HSE06 gives a Bi-for-Se substitution in a sheet of WSSe (doped with 14.3% bismuth) (remark: doubtful) an ionisation energy of 5.01 eV.
PBE gives the (1 0 0) surface of rutile-type SiO<sub>2</sub> (12.7-Å-thick slab) an ionisation energy of 8.55 eV. When SiO2 (amorphous) is measured, the ionisation energy is 9.4 eV.
PBE+D2 gives an ultrathin sheet of tetragonal Ge<sub>2</sub>CO<sub>2</sub> (I-4m2, no. 119) (5 layers thick) an ionisation energy of 7.50 eV.
PBE+D3(BJ) predicts that a sheet of Mo3S4SeTe (Cm) (1 layer) (remark: doubtful) has an ionisation energy of 5.27 eV.